First-principles data

compound; case; theory; remark; result
gas-phase reaction MoBr5 → MoBr4 + Br; -; a collision-limit estimate on ωB97M(2)//PBE0-D3(BJ); not checked against measurements; "log10 of an upper bound on the high-pressure rate constant in s⁻¹ (200 °C) 1.3; log10 of an upper bound on the high-pressure rate constant in s⁻¹ (300 °C) 3.8; log10 of an upper bound on the high-pressure rate constant in s⁻¹ (400 °C) 5.5"
clean (110) face of SnO2 in the rutile structure; Cl atom (bonded to Sn of the surface) of the adsorbed product of the step MoO2Cl2 → MoO2Cl* + Cl*, areal coverage of 0.78 per square nanometer; r²SCAN+rVV10; the product may have lower forms; "bond length Cl-Sn (to the surface) 2.35 Å; height above the adsorbate-free surface's top heavy atom 1.0 Å"